* Na3Nd2SmTe6 [C2/m]: r2SCAN+rVV10 electron mass parallel to the b-axis 0.39 m0, electron mass parallel to the a-axis 0.39 m0, conduction-band effective mass normal to the (001) plane 0.56 m0
* trigonal Cl₆InKSn [P312]: r2SCAN+rVV10 electron mass m* in the basal (ab) plane 1.1 m0, electron effective mass me* along the c direction 0.90 m0
* trigonal F₉K₃Mn₂Zn [P3̄m1]: r2SCAN+U electron mass m* in the basal (ab) plane 0.51 m0, electron effective mass me* along the c direction 0.53 m0
* rhombohedral CeCs₂O₁₂W₃ [R3̄m]: r2SCAN meta-GGA electron mass m* in the basal (ab) plane 16 m0, electron effective mass me* along the c direction 6.1 m0